{"compound": "quartz (silica)", "space_group": "P3₂21", "system": "Liᵢ-Ge(Si) associate, charge 0, spin 1/2, about C1 symmetry, nucleus: O with 1 Si at 1.60 Å and 1 Ge at 1.81 Å, 1.81 Å from the atom with the most spin", "method": "DD-PBE0 on HSE06 geometries", "remark": "this charge is never the stable one", "Fermi contact hyperfine coupling a_iso of ¹⁷O [MHz]": -128, "uniaxial hyperfine constant b of the oxygen-17 nucleus (A∥ = a + 2b) [MHz]": -28.0, "¹⁷O quadrupole coupling constant [MHz]": -4.91, "net unpaired spin inside the atomic Voronoi polyhedron [electrons]": 0.164}
{"compound": "Ta substituted for Cu at the (211) twin boundary of θ-phase CuAl₂", "system": "one segregated atom for every 0.74 nm² of boundary", "method": "DFT (PBEsol)", "remark": "not checked against measurements; a lower, rearranged form isn't counted; may depend strongly on the coverage", "solute-induced change in the work of separation per solute atom in the Rice-Wang model, lowest-energy site on either fracture surface (negative = embrittling) [eV]": -0.17}
{"compound": "•Ge≡Si3 dangling-bond center close to the SiO₂/relaxed Si₀.₇₅Ge₀.₂₅(001) interface", "system": "0.5 Å into the Si0.75Ge0.25 from interface 2, total charge 0, reaction: Ge• + H2O → Ge-OH + H", "method": "r²SCAN + transition-state theory with a kT/h prefactor", "remark": "one path at one site in one model; the released atom ends up bonded, not free; the reactants have a lower arrangement; not checked against measurements", "log10(k_forward [s⁻¹]), ZPE included, at 125 °C": 3.6, "log10(k_forward [s⁻¹]), ZPE included, at 400 °C": 7.6}
{"compound": "monoclinic zirconia", "system": "Cd(Zr), overall spin moment 2 μB when the defect charge is +2, 1 μB when it is +1", "method": "HISS", "remark": "the same atoms are lower as another defect; the host itself traps this carrier about as well; this method missed its lab check", "charge-state transition level (+2/+1) referenced to the VBM [eV]": 0.91, "charge-state transition level (+2/+1) under the CBM [eV]": 5.23}
{"compound": "(2×1)-reconstructed Si₀.₅Ge₀.₅(100) surface with each dimer atom terminated by one hydrogen atom", "system": "etch step F2(g) → 2 F (together on its neighbour Si), with the surface's Si-Si and Si-Ge parted, and Si-Ge formed (the first reaction of F2 near the Si-Si back bond of (*Ge)(*GeH)(*Si)SiH), near the site: one Si that starts bonded to Si at 2.36, Si at 2.36, Si at 2.39 and Ge at 2.41 Å, 1.22 nm² cell", "method": "RPBE//r²SCAN+rVV10", "remark": "not checked against measurements; one random arrangement of the alloy", "reaction energy from separated reactants to product [eV]": -4.89}
{"compound": "trinickel silicide", "space_group": "Pm3̄m", "system": "Cl bound to the Ni vacancy, Cl adjacent to 4 Ni and 4 Si, including the cost of creating the Ni vacancy, relative to gas-phase Cl₂ and pure nickel", "method": "RPBE on rescaled r²SCAN geometries", "remark": "not checked against measurements", "energy of solution ΔE_sol (ZPE not included) [eV]": 3.91, "impurity solution energy after r2SCAN zero-point correction [eV]": 3.95}
{"compound": "Si–N bond cleavage in SiF₃-NHSi(CH₃)₃ (a cluster model of SiCN) by HF in aqueous solution", "system": "associative pathway, 3 additional explicit waters, etchant concentration 1 mol/L", "method": "LC-ωPBE-D3(BJ)/SMD//B3LYP-D4", "remark": "this method missed its lab check; the change with temperature is unreliable; ωB97M-V's Si-N barriers are far below those from measured etch rates", "lg(k/s⁻¹) per bond from Eyring theory at 80 °C and c(etchant) = 1 mol/L": 2.5}
{"compound": "amorphous In-Ga-Zn oxide (In:Ga:Zn = 2:1:2)", "system": "O atom (bonded to 2 In and 1 Zn; 2.79 Å from the defect) at an O vacancy with one H 2.1 Å away (charge -1; as H on metal; the missing O was bonded to 3 In and 1 Zn; the metals nearest to the vacant site are Zn at 1.7 Å, In at 1.7 Å, In at 2.1 Å, In at 2.6 Å and Zn at 3.6 Å)", "method": "DFT (r2SCAN)", "remark": "such values missed their lab check; a learned potential made the glass; it may ionize in a larger cell; metals trap two of the electrons, and in HSE06 such forms are almost never as stable as charge +1", "nuclear quadrupole coupling constant C_Q of ¹⁷O [MHz]": 2.86, "quadrupolar asymmetry parameter η_Q": 0.76}